Calculations on AuGeInSe3 [Cmcm] with r2SCAN shifted to the HSE06 gap yield a refractive index for 589 nm light polarised parallel to the a-axis of 4.62, an index of refraction along b at a wavelength of 589 nm of 4.69 and a refractive index along the c axis at 589 nm of 5.92.
Calculations on Fe2Zn [P-3m1] with r2SCAN meta-GGA yield a spectral width of the hyperbolic regime of 0.00 eV and an average imaginary part of the interband relative permittivity (800–2500 nm) of 16.